{"compound": "Sc2MgZn2", "space_group": "P4/mbm", "method": "DFT-r2SCAN", "bulk resistivity times mean free path along the axis where the product is largest [×10⁻¹⁶ Ω m²]": 28.8}
{"compound": "Bi2CuTiO6", "space_group": "P2_1/c", "method": "DFT-r2SCAN", "hole effective mass at 27 degrees from the direction perpendicular to the bc plane [m0]": 0.80, "effective hole mass parallel to b [m0]": 1.8, "m*_h (7° off [10−1]) [m0]": 2.6}
{"compound": "C10H10Cl2N2OS", "space_group": "P-1", "method": "r2SCAN+rVV10", "ΔH_f [eV per atom]": -0.18}
{"compound": "TiTa2AlC2", "space_group": "P6_3/mmc", "method": "DFT-r2SCAN", "L* (CIELAB colour)": 77, "CIE 1976 a* coordinate": 0.00, "b* value": 4, "metric chroma C*_ab": 4}
{"compound": "ErCu4Au", "space_group": "F-43m", "method": "DFT-r2SCAN", "bulk modulus [GPa]": 136}
{"compound": "HfRhSn", "space_group": "P-62m", "method": "DFT-r2SCAN", "electric field gradient V_zz at Hf [×10²¹ V/m²]": -8.10, "Hf-site field-gradient asymmetry parameter": 0.96, "magnitude of e²qQ/h at the Hf site [MHz]": 660, "Hf NQR frequency ν_NQR (highest line) [MHz]": 127, "electric field gradient V_zz at Sn [×10²¹ V/m²]": -5.20, "Sn-site field-gradient asymmetry parameter": 0.95}
{"compound": "K2NaNpO4", "space_group": "P2/m", "method": "r2SCAN shifted to the HSE06 gap", "direct absorption onset at α = 1 μm⁻¹ [eV]": 3.47, "calculated absorption onset relative to the band gap [eV]": 0.16, "direct absorption onset at α = 10 μm⁻¹ [eV]": 3.49, "linear absorption coefficient (direct transitions, 589 nm) [per μm]": 0.00, "η_max of an ideal 0.5 μm thick solar cell (direct transitions only) [%]": 1.3}
{"compound": "Y4B3C4", "space_group": "P-1", "method": "DFT-r2SCAN", "number of 4d electrons per yttrium atom in filled states": 1.8, "number of 2p electrons per boron atom in filled states": 2.4, "number of 2p electrons per carbon atom in filled states": 3.4, "normalized first moment of the occupied C 2p projected density of states about E_F [eV]": -3.14}
{"compound": "K6WAs4", "space_group": "P6_3mc", "method": "r2SCAN+rVV10", "electric field gradient V_zz at W [×10²¹ V/m²]": 1.00, "W-site field-gradient asymmetry parameter": 0.00}
{"compound": "Cu3Au4Al2", "space_group": "C2/m", "method": "DFT-r2SCAN", "ΔH_f [eV per atom]": -0.22}
{"compound": "La6Mg23Te", "space_group": "Fm-3m", "method": "DFT-r2SCAN", "Mg–Mg nearest-neighbor distance [Å]": 3.00, "minimum La–Te interatomic distance [Å]": 3.21}
{"compound": "Sr3CoSb2O9", "space_group": "C2/m", "method": "DFT-HSE06", "calculated band-gap energy [eV]": 2.32}
{"compound": "Cs2CuCl7", "space_group": "I4/mmm", "method": "r2SCAN+rVV10", "bulk modulus [GPa]": 19}
{"compound": "LiTlMnBr6", "space_group": "P312", "method": "r2SCAN+U+rVV10", "energy separation to the next valence band of the same spin [eV]": 0.09}
{"compound": "Na2NpTe3", "space_group": "C2/m", "method": "r2SCAN+rVV10", "net magnetic moment μ [μB/atom]": 0.00}
{"compound": "ZrTaVO6", "space_group": "P4_2nm", "method": "r2SCAN+U", "m_e* [m0]": 5.10}
{"compound": "Ca3SnBr8", "space_group": "R-3m", "method": "r2SCAN + SOC", "hole-band spin splitting [meV]": 0.00, "spin-splitting parameter α of the valence band [eV Å]": 0.00, "conduction-band spin splitting Δ_c [meV]": 0.00, "linear spin-splitting coefficient of the conduction band [eV Å]": 0.00}
{"compound": "SrBiSb", "space_group": "P2_1/m", "method": "r2SCAN+rVV10", "free-carrier plasma frequency [eV]": 1.65, "Fermi-surface rms average of v_F [×10⁵ m/s]": 4.39, "ρλ [×10⁻¹⁶ Ω m²]": 86.9, "ħω_p,min [eV]": 0.82, "highest plasma frequency ω_p in any direction [eV]": 1.99, "ρ_0λ along the best axis [×10⁻¹⁶ Ω m²]": 62.4}
{"compound": "TiV3W4", "space_group": "Pmmm", "method": "DFT-r2SCAN", "interband part of Im ε(ω) at a photon energy of 0.5 eV": 97, "interband part of Im ε(ω) at a photon energy of 0.75 eV": 33, "interband part of Im ε(ω) at a photon energy of 1 eV": 21, "interband part of Im ε(ω) at a photon energy of 1.25 eV": 18, "interband part of Im ε(ω) at a photon energy of 1.5 eV": 19, "interband part of Im ε(ω) at a photon energy of 2 eV": 23}
{"compound": "BaYBr4", "space_group": "C2/c", "method": "r2SCAN+rVV10", "volume [Å3/atom]": 31.2}
{"compound": "Ca2RhAg", "space_group": "P4/mmm", "method": "DFT-r2SCAN", "average interband dielectric loss factor ε″ over the 800–2500 nm band": 45}
{"compound": "La2Ni5Ir5", "space_group": "Pmmm", "method": "DFT-r2SCAN", "average Bader volume of La [Å³]": 18.9, "average Bader volume of Ni [Å³]": 11.6, "average Bader volume of Ir [Å³]": 18.7}
{"compound": "CaPt3O6", "space_group": "Cmmm", "method": "DFT-HSE06", "calculated E_g^dir [eV]": 1.11, "calculated fundamental gap including spin–orbit effects [eV]": 1.03, "calculated lowest direct energy gap with spin–orbit effects [eV]": 1.03}
{"compound": "NiTeS2", "space_group": "R-3m", "method": "DFT-r2SCAN", "reflectance (λ = 450 nm) [%]": 52, "reflectance (λ = 550 nm) [%]": 53, "reflectance (λ = 633 nm) [%]": 55, "reflectance (λ = 650 nm) [%]": 56}